Calculations on V3N2 in R-3c with DFT-r2SCAN yield an a-axis length of 4.859 angstrom, a lattice constant c of 14.25 angstrom, a density of 6.182 g cm⁻³, an average nearest-neighbour interatomic distance of 1.963 angstrom and a minimum distance between any two atoms of 1.963 angstrom. Calculations on Al substituting for Pt (8-fold site) in Pt2AuZn7 in P3m1 (1 in 6) with DFT-r2SCAN yield a ΔE_sub of 1.7 eV.